We ran DFT-PBEsol on MgZn4Se3Te2 (Cm, no. 8) (+2% biaxial strain in the (001) plane) (remark: doubtful) and found that its static permittivity is 11.
We ran DFT-PBEsol on CaInAlS4 (Cmcm, no. 63) and found that its static permittivity is 11.